DFT results

| formula | symmetry | case | method | result |
|---|---|---|---|---|
| SmNi3Zn9 | C2/m | - | r2SCAN | formation energy -0.29 eV per atom |
| ZrTi2C2 | R-3m | - | LDA | density 5.49 g/cm³; energy above competing phases 105 meV/atom; states at Fermi level 0.43 per eV per atom |
| Ti₄SiC₂ | Cmcm | - | r2SCAN | surface energy of the lowest termination of the easiest face at the C-rich limit 1.96 J/m²; work function of the lowest termination of the easiest face at the C-rich limit 4.16 eV |
| Cs₂Au₃Bi₅ | Ibam | neutral bismuth vacancy (V_Bi) | r²SCAN+rVV10 | change of the net moment by a vacancy 0.00 μB |